Computed values

crystal & symmetry & system & method & semilocal ionization energy [eV] & E$_{vac}$ − E$_{CBM}$ (semilocal DFT) [eV] \\
\hline
stibioclaudetite (SbAsO$_3$) & - & (010) face & r2SCAN+rVV10 & 5.97 & 2.29 \\
Ba$_2$Ca$_2$Bi$_2$O (001) surface & I4/mmm & - & r2SCAN+rVV10 & 2.83 & 2.19 \\